Simulation summary

Nd2Cu(SO4)2(TeO3)2 [P-1], evaluated at temperature T = 600 K
functional: DFT (r2SCAN)
median phonon MFP for thermal transport: 9.0 nm
median phonon lifetime (heat-carrying modes): 3.6 ps

Hg2PuF4 [C2/m]
functional: r2SCAN+U
electric field gradient Vzz at Hg: -20.2 ×10²¹ V/m²
η of the EFG at Hg: 0.72
size of the Hg NMR quadrupolar coupling CQ: 189 MHz
highest Hg NQR frequency: 102 MHz

primitive tetragonal DyRh4B4
functional: DFT (r2SCAN)
lowest plasmon energy ħω_pl: 17.83 eV

KSbB2O6 [Cc], at 300 K
functional: DFT (r2SCAN)
κL: 2.9 W/mK
lattice thermal conductivity without isotope scattering: 2.9 W/mK
lattice thermal conductivity at a grain size of 100 nm: 2.3 W/mK
lattice thermal diffusivity (D_lat): 1.3 mm²/s
heat-capacity-weighted phonon–phonon linewidth in per cent of frequency: 2.2

Al2Mo3O12 [Pbcn], interstitial Al, in the growth that favours it most
functional: r2SCAN with HSE06 band edges
charge-state +1 formation energy (EF at the VB maximum): 0.71 eV

FePd9Bi2 [P4/mmm]
functional: r2SCAN+SOC
orbital moment μL of Fe for spins parallel to the c axis: 0.046 μB
orbital magnetic moment of iron with spins along the a axis: 0.066 μB

Co3Ga [Pmmn]
functional: r2SCAN+SOC
MAE/V: 0.27 MJ/m³
anisotropy energy E_ani: 0.026 meV per magnetic atom
anisotropy field: 0.56 T
magnetic hardness parameter κ: 0.47
theoretical limit of the magnetic energy product (BH)_max: 302 kJ/m³

Fdd2 PdF4(010) on P21/c ZrO2(110)
functional: r2SCAN+rVV10
ideal work of separation: 1.08 J m-2
potential step due to the interface dipole: 4.13 eV

triclinic La2W2O9, interstitial O
functional: r2SCAN with HSE06 band edges
E_ZPL (electron capture, initial charge -1): 2.67 eV
relaxation energy for electron capture in charge state -1: 1.53 eV
mean phonon energy ħω for electron capture at q = -1: 51 meV
Huang–Rhys factor S (lower bound, electron capture, q = -1): 30.0
classical electron capture barrier for charge state -1: 0.21 eV
free-to-bound emission peak (radiative electron capture, initial q = -1): 1.14 eV

CaFe4Al8 [I4/mmm]
functional: r2SCAN+SOC
orbital moment μL of Fe for spins parallel to the c axis: 0.059 μB
orbital magnetic moment of iron with spins along the a axis: 0.050 μB

La3ONTe2 [Pnma]
functional: r2SCAN+rVV10 shifted to the HSE06 gap
E_onset (direct absorption, α = 10/μm): 2.84 eV

Pb2ZrTiO6 [I4mm], mobile electrons
functional: HSE06+SOC
(PF/τ)_max (300 K, abs(S) ≥ 100 μV/K): 2.4 ×10¹⁰ W/(m K² s)
(PF/τ)_max (600 K, abs(S) ≥ 100 μV/K): 7.6 ×10¹⁰ W/(m K² s)

rutile (TiO2), interstitial Ar atom, optimal growth conditions for forming the defect
functional: r2SCAN with HSE06 band edges
remark: further charges may be stable
defect formation energy E^f for a mid-gap Fermi level: 6.46 eV

IrCu2Zn [P4/mmm], 193Ir Mössbauer effect
functional: DFT (r2SCAN)
QS(Ir): -0.99 mm/s
electric field gradient Vzz at Ir: -6.44 ×10²¹ V/m²
η of the EFG at Ir: 0.00

beta-Ga2O3 [C2/m], substitutional Ge impurity at the Ga site next to a missing O atom
functional: hybrid DFT (HSE06)
remark: Ge_Ga–v_O(+3) is lower with its parts further apart
metastable (+3/+2) CTL above the VBM: 2.80 eV
metastable (+3/+2) CTL below the CBM: 1.40 eV

BaCO3 [R3m], at 300 K
functional: DFT (r2SCAN)
lattice thermal conductivity along the a axis within a single 100 nm grain: 2.8 W/mK
phonon thermal conductivity in the b direction inside one 100 nm grain: 2.8 W/mK
single-grain lattice thermal conductivity κl (c axis, 100 nm grain): 1.9 W/mK